Computed values

r2SCAN+rVV10 predicts that the reaction Se-Se + HF → Se-F + H-Se of one molecule with one Se-Se bond in a-As2Se3 (at one 2.35 Å bond picked for a low transition state, for a low product and as typical, with the attacked Se bonded to 1 Se and 1 As, and the leaving Se to 1 Se and 1 As at an angle of 101° to the bond, in the product) (remark: a learned potential made the glass; other bonds change too; the attacked bond doesn't fully break) has a separation between the attacked Se and the departing Se of 2.44 Å, a r(Se_attacked–F_molecule) of 2.29 Å, a d(F_molecule–H_transferred) of 5.04 Å and a Se···H distance (leaving atom to transferred atom) of 1.49 Å.

ωB97M-V/SMD//B3LYP-D4 gives the reaction in which H3PO4 cleaves the Hf–N bond of Hf(OH)3-NHHf(OH)3, a model fragment of an oxidised hafnium nitride surface, in an aqueous medium (3 additional explicit water molecules, 1 M etchant, pathway in which the metal first binds the incoming group) (remark: this method missed its lab check; the change with temperature is unreliable; another path, with a much lower barrier, may be taken instead; rough, as its top isn't a saddle; the metal has fewer neighbors than in many solids, so may react far more easily than its film; the metal may hold too few waters; ωB97M-V's barriers on metals are below measured ones; forms with a further bridge, which can be much lower, were left out) a Δ‡G at 80 °C (greatest increase from the reactants or any preceding local minimum) of 60.8 kJ mol⁻¹, a log10 of the Eyring rate constant per bond (s⁻¹) at 80 °C and 1 M etchant of 3.9, a Δ‡G at 160 °C (greatest increase from the reactants or any preceding local minimum) of 59.2 kJ mol⁻¹ and a log10 of the Eyring rate constant per bond (s⁻¹) at 160 °C and 1 M etchant of 5.8.